Within DFT-r2SCAN, 4H-SiC (P63mc) with Sb on 0.781% of the C sites (3.8×10²⁰ cm⁻³) (periodic array of neutral dopants, site beside 4 Si (hexagonal), at the undoped r2SCAN lattice, site symmetry 3m, no spin-orbit coupling) (remark: the same calculation in HSE06 missed its lab check; another form is close in energy, and other methods may prefer it) is found to have a Drude effective mass in the c direction of the dopant-free host with the same number of electrons in rigid bands of 0.450 m₀ and an in-plane (⊥ c) electron optical mass for the rigid-band host at equal carrier concentration of 0.389 m₀.
Ni(iPr-amd)2 adsorbed on Al/Ni-terminated NiAl(110) precovered with 3.0 C2H5 per nm² (1.64 nm² cell, iPr-amd: N,N'-diisopropylacetamidinate) was studied in RPBE//rev-vdW-DF2 (remark: the same calculation in rev-vdW-DF2 missed its lab check on clean surfaces), where its adsorption energy E_ads (negative = bound) equals 2.93 eV and its change in adsorption energy relative to the clean surface (positive = weaker binding) equals 1.93 eV.
the reaction Al(acac)(CH3)2* → Al(CH3)2* + acac* on Al-terminated Ni2Al3(10-11) (acac: acetylacetonate) was studied in optB88-vdW//rev-vdW-DF2 (remark: the same calculation in rev-vdW-DF2 missed its lab check; DFT didn't follow the whole path), where its E_a from the adsorbed reactant equals 1.19 eV and its transition-state energy relative to the gas-phase reactant equals -1.68 eV.
the reaction Rh(acac)(cod)* → Rh(cyclo[CCH2CH2CHCHCH2CH2CH])(acac)* + H* on Rh(211) precovered with 7.3 CO per nm² (1.78 nm² cell, acac: acetylacetonate, cod: 1,5-cyclooctadiene) was studied in r2SCAN+rVV10//rev-vdW-DF2 (remark: the same calculation in rev-vdW-DF2 missed its lab check on clean surfaces' barriers; the slab's lower magnetic state isn't used), where its E_a from the adsorbed reactant equals 0.72 eV, its transition-state energy relative to the gas-phase reactant equals -1.95 eV and its transition-state energy relative to that on the clean surface, both referenced to the gas phase equals 2.01 eV.
the second transition state in the aqueous cleavage of the Si-Sb bond of SiF3-SbH2 (a cluster model of antimony-doped silicon) by HF2⁻ (3 further explicit waters, etchant at 1 mol/L, associative path; at this point: Si-F forms and H transfer) was studied in ωB97M-V/SMD//B3LYP-D4, where its Wiberg index of the scissile Si–Sb bond to the leaving group equals 0.84, its central Si atomic charge (IAO) equals 1.69 e, its q_IAO(leaving Sb) equals 0.01 e and its Wiberg bond order (WBO) of the forming silicon–fluorine bond equals 0.15.
Within DFT (LDA), a perovskite cell of 8 SrTiO3 units with co-substitution of 4 Sr by Ca and 4 Ti by Hf (single quasi-random supercell, zero stress) (remark: not checked against measurements; the perovskite cell's tilts and polarity may come from its cation order) is found to have an excess energy over a mechanical mixture of 0.5 perovskite SrTiO3 and 0.5 perovskite CaHfO3 of 150.0 meV per formula unit.
Within optB88-vdW on rev-vdW-DF2 geometries, an ordered monolayer of the carboxylic acid C13H26O2 (R-COOH → RCOO* + H*, R = dodecyl, H* on a surface anion) on clean (001) surface of monoclinic ZrO2 (packing density 2.48 molecules/nm², 2 per supercell) (remark: not checked against measurements; the surface may rebuild to a lower form; includes a rearrangement of the surface) is found to have a ΔE_rxn per molecule (vs uncoated surface + gas, negative if favourable) of -3.66 eV.
the reaction Ir(MeCp)(chd)* → Ir(MeCp)* + chd* on Ir(111) precovered with 5.6 NH per nm² (1.61 nm² cell, chd: 1,3-cyclohexadiene) was studied in optB88-vdW//rev-vdW-DF2 (remark: the same calculation in rev-vdW-DF2 missed its lab check on clean surfaces' barriers; the layer has a lower arrangement that the search missed; the search may have missed a lower arrangement of the layer; a lower path, on which other bonds change too, may exist; DFT didn't follow the whole path), where its E_a from the adsorbed reactant equals 1.78 eV and its transition-state energy relative to the gas-phase reactant equals 0.58 eV.